MgPt3O6 (Cmmm), evaluated at temperature T = 300 K
functional: r²SCAN
median free path (heat carriers): 110 nm
median speed (heat carriers): 3.0 km/s
median lifetime (heat carriers): 36 ps

LaMgAuP2 (P3m1), mobile holes (h⁺)
functional: HSE06 with spin–orbit coupling
Seebeck coefficient at 900 K (doping 1e+18 per cm³): 336 μV/K
Seebeck coefficient at 900 K (doping 1e+19 per cm³): 386 μV/K
Seebeck coefficient at 900 K (doping 1e+20 per cm³): 203 μV/K
Seebeck coefficient at 900 K (doping 1e+21 per cm³): 73 μV/K

HfTi2Ni4Sb4 (I-42m)
functional: r2SCAN with spin–orbit coupling
remark: The undoped crystal's own electrons and holes change the coefficient by 10 μV/K or more up to 10¹⁸ per cm³ at 600 K and up to 10¹⁹ at 900 K, and the second set's often at heavier doping and lower temperature too. Those values, of which some even have their sign reversed, hang on the gap, and on giving electrons and holes the same relaxation time. HSE06 gives these bands a gap of 0.88 eV
undoped carriers of each sign (600 K): 2.4e+17 per cm³
undoped carriers of each sign (900 K): 5.9e+18 per cm³

Ca5N2S2 (C2/m)
functional: r²SCAN
highest polar longitudinal frequency: 498 cm-1

Cs2KAl3F12 (R-3m), mobile holes (h⁺)
functional: HSE06 with spin–orbit coupling
remark: The holes are so heavy that they may hop rather than move in bands, which the calculation assumes
highest power factor over relaxation time (300 K): 11 ×10¹⁰ W/(m K² s)
highest power factor over relaxation time (600 K): 10 ×10¹⁰ W/(m K² s)
highest power factor over relaxation time (900 K): 10 ×10¹⁰ W/(m K² s)

C6H11N9O10 (P2_1)
functional: r2SCAN+rVV10
energy above hull: 580 meV/atom
cohesive energy: 4.21 eV/atom
density: 1.83 g/cm³

BaPd(SO4)2 (C2/m)
functional: r²SCAN
energy above hull: 25 meV/atom
cohesive energy: 4.63 eV/atom
density: 3.84 g/cm³

BaCa(SO4)2 (P-3m1), mobile holes (h⁺)
functional: r2SCAN with spin–orbit coupling
Seebeck coefficient at 900 K (doping 1e+18 per cm³): 818 μV/K
Seebeck coefficient at 900 K (doping 1e+19 per cm³): 620 μV/K
Seebeck coefficient at 900 K (doping 1e+20 per cm³): 422 μV/K
Seebeck coefficient at 900 K (doping 1e+21 per cm³): 230 μV/K

SrCu2O3 (Cmmm), evaluated at temperature T = 600 K
functional: r²SCAN
lattice thermal conductivity: 4.0 W/(m K)
isotopically pure lattice thermal conductivity: 4.0 W/(m K)
lattice thermal conductivity in 100 nm grains: 3.2 W/(m K)
lattice thermal diffusivity: 1.3 mm²/s
isochoric heat capacity: 2.99 MJ/(m³ K)
heat capacity weighted anharmonic linewidth percent of frequency: 5.6

CaSnV2O8 (C2/m)
functional: r²SCAN
remark: without LO-TO splitting
highest zone-center phonon frequency: 982 cm-1

SrCaCo(PO4)2 (P-1)
functional: HSE
electronic permittivity: 2.81
refractive index: 1.68
birefringence: 0.036
reflectance below the gap: 0.064
electronic polarisability: 14.7 Å³ per formula unit

Hf2ZrN4 (Cmcm), mobile holes (h⁺)
functional: r2SCAN with spin–orbit coupling
remark: The undoped crystal's own electrons and holes change the coefficient by 10 μV/K or more up to 10¹⁸ per cm³ at 300 K, up to 10¹⁹ at 600 K and up to 10²⁰ at 900 K, and the second set's often at heavier doping and lower temperature too. Those values, of which some even have their sign reversed, hang on the gap, and on giving electrons and holes the same relaxation time. r2SCAN usually makes a gap too narrow. HSE06 gives these bands a gap of 0.72 eV
Seebeck coefficient at 600 K (doping 1e+18 per cm³): -60 μV/K
Seebeck coefficient at 600 K (doping 1e+19 per cm³): 143 μV/K
Seebeck coefficient at 600 K (doping 1e+20 per cm³): 236 μV/K
Seebeck coefficient at 600 K (doping 1e+21 per cm³): 82 μV/K